Calculated properties

* electron-attachment-induced cleavage of vapor-phase NbOF3 into neutral NbF3 and the atomic oxygen anion: B2GP-PLYP-D3(BJ)//ωB97X-D3(BJ) (remark: not checked against measurements; a ground state's spin is unsure) minimum energy thermochemically required for the reaction at 0 K 6.55 eV
* the gas-phase ion-pair formation e⁻ + GeH4 → GeH3⁺ + H⁻ + e⁻: r2SCAN-D4//ωB97X-D3(BJ) (remark: not checked against measurements) minimum energy thermochemically required for the reaction at 0 K 10.95 eV
* the gas-phase dissociative ionization e⁻ + MoO2Cl(NMe2) → MoO2Cl⁺ + NMe2 + 2 e⁻: ωB97M-V//ωB97X-D3(BJ) (remark: not checked against measurements) minimum energy thermochemically required for the reaction at 0 K 12.98 eV
* dissociative electron ionisation of isolated V(OH)4 (products: V(OH)3, OH⁺, 2 e⁻): PBE0-D3(BJ)//ωB97X-D3(BJ) (remark: not checked against measurements) minimum energy thermochemically required for the reaction at 0 K 16.77 eV
* the gas-phase dissociative ionization e⁻ + Sb(iPr)Cl2 → SbCl2⁺ + iPr + 2 e⁻: r2SCAN-D4//ωB97X-D3(BJ) (remark: not checked against measurements) minimum energy thermochemically required for the reaction at 0 K 10.36 eV
* gas-phase dissociative electron attachment e⁻ + GaBr3(NCMe) → GaBr3⁻ + MeCN, NCMe: acetonitrile: ωB97M-V//ωB97X-D3(BJ) (remark: not checked against measurements) minimum energy thermochemically required for the reaction at 0 K -1.21 eV
* gas-phase dissociative ionization e⁻ + SiMe3F → SiMe2F + CH3⁺ + 2 e⁻: PBE0-D3(BJ)//ωB97X-D3(BJ) (remark: not checked against measurements) minimum energy thermochemically required for the reaction at 0 K 13.89 eV
* the gas-phase ion-pair formation e⁻ + RhF2(NH2) → RhF2⁻ + NH2⁺ + e⁻: CCSD(T)//ωB97X-D3(BJ) (remark: not checked against measurements; a ground state's spin is unsure) minimum energy thermochemically required for the reaction at 0 K 10.36 eV
* gas-phase dissociative electron attachment e⁻ + GaF3(OMe2) → GaF2(OMe2)⁻ (as loosely held pieces) + F: r2SCAN-D4//ωB97X-D3(BJ) (remark: not checked against measurements) minimum energy thermochemically required for the reaction at 0 K 3.25 eV
* SiH3⁻ formation from Co(SiH3)(CO)4 by gas-phase DEA with loss of neutral Co(CO)4: B2GP-PLYP-D3(BJ)//ωB97X-D3(BJ) (remark: not checked against measurements; the double hybrid and the other functionals disagree; spin-contaminated) minimum energy thermochemically required for the reaction at 0 K 3.18 eV
* FeCl⁻ formation through loss of neutral CO in DEA to gaseous FeCl(CO): PBE0-D3(BJ)//ωB97X-D3(BJ) (remark: not checked against measurements) minimum energy thermochemically required for the reaction at 0 K 0.17 eV
* the gas-phase dissociative ionization e⁻ + SiH(NCO) → SiH⁺ + NCO + 2 e⁻: B2GP-PLYP-D3(BJ)//ωB97X-D3(BJ) (remark: not checked against measurements) minimum energy thermochemically required for the reaction at 0 K 12.65 eV
* the gas-phase dissociative ionization e⁻ + TiCl3(NSi2H6) → TiCl2(NSi2H6) + Cl⁺ + 2 e⁻: B2GP-PLYP-D3(BJ)//ωB97X-D3(BJ) (remark: not checked against measurements) minimum energy thermochemically required for the reaction at 0 K 17.14 eV
* gas-phase dissociative electron attachment e⁻ + GaMe(nPr) → GaMe + nPr⁻: B2GP-PLYP-D3(BJ)//ωB97X-D3(BJ) (remark: not checked against measurements) minimum energy thermochemically required for the reaction at 0 K 1.36 eV
* the gas-phase dissociative electron attachment e⁻ + CH2BrI → CHBrI⁻ + H: r2SCAN-D4//ωB97X-D3(BJ) (remark: not checked against measurements) minimum energy thermochemically required for the reaction at 0 K 2.19 eV
* gas-phase dissociative ionization e⁻ + GaF3(NHMe2) → GaF3⁺ + HNMe2 + 2 e⁻: r2SCAN-D4//ωB97X-D3(BJ) (remark: not checked against measurements) minimum energy thermochemically required for the reaction at 0 K 15.34 eV
* SeO2⁻ formation through loss of neutral OH in DEA to gaseous SeO2(OH): r2SCAN-D4//ωB97X-D3(BJ) (remark: not checked against measurements) minimum energy thermochemically required for the reaction at 0 K -0.73 eV
* electron-attachment-induced cleavage of vapor-phase CF3CHF into neutral CF3CF and the atomic hydrogen anion, parent molecule: 1,2,2,2-tetrafluoroethyl radical: r2SCAN-D4//ωB97X-D3(BJ) (remark: not checked against measurements) minimum energy thermochemically required for the reaction at 0 K 3.72 eV
* the gas-phase ion-pair formation e⁻ + Zn(nBu) → Zn⁺ + nBu⁻ + e⁻: r2SCAN-D4//ωB97X-D3(BJ) (remark: not checked against measurements) minimum energy thermochemically required for the reaction at 0 K 10.12 eV
* polar dissociation of an isolated SnCl3I molecule to SnCl3⁺ and I⁻ by electron impact: CCSD(T)//ωB97X-D3(BJ) (remark: not checked against measurements) minimum energy thermochemically required for the reaction at 0 K 8.14 eV
* gas-phase dissociative ionization e⁻ + NEt3 → NEt2⁺ (rearranged) + C2H5 + 2 e⁻, parent molecule: triethylamine: r2SCAN-D4//ωB97X-D3(BJ) minimum energy thermochemically required for the reaction at 0 K 7.97 eV
* gas-phase dissociative electron attachment e⁻ + ZnMe(OAc) → ZnMe⁻ + OAc: ωB97M-V//ωB97X-D3(BJ) (remark: not checked against measurements) minimum energy thermochemically required for the reaction at 0 K 3.81 eV
* the gas-phase dissociative electron attachment e⁻ + NiHBr → NiBr + H⁻: CCSD(T)//ωB97X-D3(BJ) (remark: not checked against measurements) minimum energy thermochemically required for the reaction at 0 K 1.59 eV
* gas-phase ion-pair formation e⁻ + AlMe3(AsH3) → AlMe3⁻ + AsH3⁺ + e⁻: PBE0-D3(BJ)//ωB97X-D3(BJ) (remark: not checked against measurements) minimum energy thermochemically required for the reaction at 0 K 10.08 eV
* neutral loss of SiH3 on electron ionization of gaseous Al(SiH3)3 (products: Al(SiH3)2⁺ + SiH3 + 2 e⁻): PBE0-D3(BJ)//ωB97X-D3(BJ) (remark: not checked against measurements) minimum energy thermochemically required for the reaction at 0 K 9.21 eV
* P(SiH3)⁻ formation through loss of neutral SiH3 in DEA to gaseous P(SiH3)2: ωB97M-V//ωB97X-D3(BJ) (remark: not checked against measurements) minimum energy thermochemically required for the reaction at 0 K 1.30 eV
* gas-phase dissociative electron attachment e⁻ + Rh(dmae) → Rh⁻ + dmae, dmae: 2-dimethylaminoethoxo: ωB97M-V//ωB97X-D3(BJ) (remark: not checked against measurements; a ground state's spin is unsure; spin-contaminated; an atom's spin-orbit lowering may be too small) minimum energy thermochemically required for the reaction at 0 K 2.40 eV
* gas-phase dissociative electron attachment e⁻ + TaF4(NHtBu) → TaF4 + NHtBu⁻: ωB97M-V//ωB97X-D3(BJ) (remark: not checked against measurements) minimum energy thermochemically required for the reaction at 0 K 3.29 eV
* the gas-phase dissociative electron attachment e⁻ + N(OH) → N + OH⁻: B2GP-PLYP-D3(BJ)//ωB97X-D3(BJ) (remark: not checked against measurements) minimum energy thermochemically required for the reaction at 0 K 1.24 eV
* gas-phase ion-pair formation e⁻ + dmbd → CH3CCH2⁺ + CH3CCH2⁻ + e⁻, parent molecule: 2,3-dimethyl-1,3-butadiene: r2SCAN-D4//ωB97X-D3(BJ) (remark: not checked against measurements) minimum energy thermochemically required for the reaction at 0 K 11.34 eV
* the gas-phase ion-pair formation e⁻ + GaH(OMe)2 → Ga(OMe)2⁺ + H⁻ + e⁻: ωB97M-V//ωB97X-D3(BJ) (remark: not checked against measurements) minimum energy thermochemically required for the reaction at 0 K 10.03 eV
* GaO⁻ formation through loss of neutral OH in DEA to gaseous GaO(OH): PBE0-D3(BJ)//ωB97X-D3(BJ) (remark: not checked against measurements) minimum energy thermochemically required for the reaction at 0 K 1.20 eV